| formula | case | functional | remark | activation free energy at 25 °C (largest rise from the reactants or any earlier minimum) [kJ mol⁻¹] | base-10 logarithm of the per-bond Eyring rate in s⁻¹ at 25 °C and an etchant concentration of 1 mol L⁻¹ |
|---|---|---|---|---|---|
| Si-C bond cleavage of the SiF3-CH2NH2 cluster by the OH⁻ anion in aqueous solution (pristine or plasma-exposed low-k film model) | 3 extra explicit H2O, [etchant] = 1 M, associative pathway | LC-ωPBE-D3(BJ)/SMD//B3LYP-D4 | this method missed its lab check | 118.0 | -7.9 |